Simulation summary

compound, symmetry, method, result
orthorhombic BiSnLa (021), Cmcm, r2SCAN, surface energy 0.7 J/m²
hexagonal ScLiO2, P6_3/mmc, r2SCAN, bulk modulus 119 GPa